Formula & Space group & Case & Functional & Remark & Result & experiment \\
\hline
BC8 carbon & - & - & Tersoff (force field) & - & Voigt–Reuss–Hill shear modulus 356.0 GPa; Young's modulus E in the Hill approximation 816.7 GPa; total energy with respect to the P63/mmc structure 772.0 meV per atom; VRH Poisson's ratio 0.147; Vickers hardness H$_{V}$ from an empirical formula 53.76 GPa; longitudinal sound velocity v$_{l}$ (polycrystalline) 15.35 km/s & C (diamond, Fd-3m): shear modulus 535.7 GPa (isotropic polycrystal average), Young's modulus 1141 GPa, Poisson's ratio 0.07 (298 K), hardness 8000 kgf/mm², longitudinal speed of sound 18200 m/s (natural diamond) \\
EuSi$_{3}$ & P4/mmm, #123 & - & PBEsol & - & formation energy from the elements -0.3 eV/atom & - \\
α-potassium bifluoride & I4/mcm, #140 & -0.75% uniaxial strain along [110] & PBEsol & - & static relative permittivity 6 & - \\
GeTeO$_{4}$ & Cmmm, #65 & - & HSE06@PBE & - & calculated minimum direct energy gap 2.578 eV & - \\
indium monosulfide & P6$_{3}$/mmc, #194 & on the lattice of InSe & vdW-DF-cx & - & calculated electronic band gap 0.4 eV & unstrained InS (β, orthorhombic, Pnnm): band gap 2.07 eV (indirect) \\
manganese diboride & P6/mmm, #191 & +3% biaxial strain in the (0001) plane & AM05 & - & density of states N(E) averaged over approximately E$_{F}$ ± 0.4 eV 0.279 states/eV per atom; highest spin magnetic moment among all atomic sites 2.178 μ_B; ΔE vs. the undeformed cell 25.17 meV per atom; ⟨σ$_{∥}$⟩ (tension positive) 17.86 GPa & unstrained MnB2 (P6/mmm): ordered moment 2.6 μB (for Mn, 77 K) \\
Hf$_{2}$CN & P$\bar{3}$m1, #164 & - & PBE & - & cell volume per atom 12 A^3/atom & - \\
Sc$_{4}$AlN$_{5}$ & C2/m, #12 & - & PBE & doubtful: the gap is so narrow that the bands may be inverted & effective mass of electrons 0.26 m0 & - \\
WS2 & P63/mmc & +4.5% uniaxial strain along [1-100] & PET-OMat-S+D3(BJ) (machine-learned potential) & - & lowest optical phonon frequency at Γ (imaginary shown as negative) 21.10 cm^-1 & - \\
Li$_{2}$LuCl$_{5}$ & I4/m, #87 & -2.25% uniaxial strain along [110] & MACE-MPA-0+D3(BJ) (machine-learned potential) & - & cell volume per atom 23 A^3/atom & - \\
LiAu3 & I4/mmm & +1.5% biaxial strain in the (001) plane & PBEsol & - & density of states N(E) averaged over approximately E$_{F}$ ± 0.2 eV 0.259 states/eV per atom; average v$_{F}$ 10.25 10⁵ m/s & - \\
Ni3Ag3Sn2 & Pm & +1.6% uniaxial strain along [100], other dimensions held & PBEsol & - & average nearest-neighbor distance ⟨d$_{NN}$⟩ 2.593 angstrom; shortest bond length from Ni to its first coordination sphere 2.507 angstrom; maximum first-shell Ni–neighbour separation r$_{max}$ 3.045 angstrom & - \\
HfW$_{3}$O$_{8}$ & P2/m, #10 & - & LAK & - & density of states N(E) averaged over approximately E$_{F}$ ± 0.4 eV 0.342 states/eV per atom & - \\
RuNbO$_{4}$ & Cmmm, #65 & +2% biaxial strain in the (001) plane, other dimensions held & PBE & - & density of states N(E) averaged over approximately E$_{F}$ ± 0.2 eV 0.711 states/eV per atom; degree of spin polarisation around E$_{F}$ -43.08 %; highest spin magnetic moment among all atomic sites 0.610 μ_B; ΔE vs. the undeformed cell 11.32 meV per atom; ⟨σ$_{∥}$⟩ (tension positive) 7.588 GPa & - \\
BiSbSe3 & - & sheet, +2.25% biaxial strain in its plane & PBEsol & - & E$_{vac}$ − E$_{VBM}$ 5.8 eV & - \\
gamma-titanium aluminide & - & - & PBEsol & - & bulk modulus K 118 GPa & TiAl (γ, P4/mmm): bulk modulus 111 GPa \\
GaAlN$_{2}$ & P$\bar{6}$m2, #187 & - & PBE0 & - & calculated minimum direct energy gap 3.936 eV & - \\
GaAl$_{2}$As$_{3}$ & Imm2, #44 & - & PBEsol & - & hole effective mass (harmonic mean over directions) 0.182 m0 & - \\
palladium disulfide & - & sheet & r2SCAN & - & electron affinity χ 4.4 eV & - \\
GaYO$_{3}$ & P3m1, #156 & - & PBEsol & without LO-TO splitting & highest-frequency Γ mode without LO–TO splitting 667 cm^-1 & - \\
BaReO3 & P63mc & +1% biaxial strain in the (0001) plane & PBEsol & - & cell volume per atom 16 A^3/atom & - \\
KGeI3 & R3m & on the lattice of TlGeI3 & r2SCAN & - & hole effective mass (harmonic mean over directions) 0.190 m0 & - \\
face-centered cubic ruthenium & - & - & r2SCAN & - & C$_{44}$ 270.8 GPa; VRH Poisson's ratio 0.244; longitudinal sound velocity v$_{l}$ (polycrystalline) 6.996 km/s; shear sound speed (polycrystalline) 4.069 km/s; Debye temperature from elastic constants 563.7 K & Ru (P63/mmc): longitudinal speed of sound 6728 m/s, or 6.728 km/s (polycrystal, 293 K), Debye temperature 600 K (0 K); Ru (hcp, P63/mmc): Poisson's ratio 0.251, transverse speed of sound 3740 m/s \\
lonsdaleite-type tin & - & - & PBE & - & ρ 5.368 g/cc; average nearest-neighbor distance ⟨d$_{NN}$⟩ 2.875 angstrom; a-axis length 4.691 angstrom; c-axis lattice parameter 7.708 angstrom; mean Sn-site bond distance (CN = 4) 2.879 angstrom & Sn (white (β), I41/amd): density 7.28 g/cm³ (298 K) \\
Ba$_{2}$Sb$_{2}$O$_{5}$ & P2$_{1}$/c, #14 & +1% biaxial strain in the (001) plane & r2SCAN & - & cell volume per atom 18 A^3/atom & - \\
SrMgS$_{2}$ & R$\bar{3}$m, #166 & +2% uniaxial strain along [11-20] & PBE & - & cell volume per atom 23 A^3/atom & - \\
Ga2BAl3N6 & P31m & +1% biaxial strain in the (0001) plane & PET-OMAD-S (machine-learned potential) & - & ΔE vs. the undeformed cell 2.977 meV per atom; ⟨σ$_{∥}$⟩ (tension positive) 4.721 GPa & - \\
w-boron nitride & - & +3% uniaxial strain along [11-20] & PBEsol & - & lowest optical phonon frequency at Γ (imaginary shown as negative) 464.6 cm^-1; orientationally averaged electronic relative permittivity ε$_{r}$,∞ 4.668 & unstrained BN (zincblende, F-43m): electronic permittivity 4.5 \\
Sn2ZrTiO6 & P4mm & at 4 GPa & HSE06 & doubtful: the step to a band edge, which was taken from another method's bands, may not hold here & calculated electronic band gap 2.8 eV & - \\
Zr$_{2}$CTl MAX phase & - & - & PBEsol & - & C$_{33}$ 227.1 GPa; C$_{44}$ 68.48 GPa; VRH Poisson's ratio 0.235; longitudinal sound velocity v$_{l}$ (polycrystalline) 5.101 km/s; shear sound speed (polycrystalline) 3.003 km/s; Debye temperature from elastic constants 377.6 K & - \\
TiTaCu2 & Pmmm & - & WC & - & density of states N(E) averaged over approximately E$_{F}$ ± 0.2 eV 0.921 states/eV per atom; average v$_{F}$ 4.032 10⁵ m/s & - \\
cesium tin(IV) iodide double perovskite & - & +0.75% biaxial strain in the (001) plane & PET-MAD-S 1.6 (machine-learned potential) & - & ΔE vs. the undeformed cell 0.068 meV per atom; ⟨σ$_{∥}$⟩ (tension positive) 0.064 GPa & - \\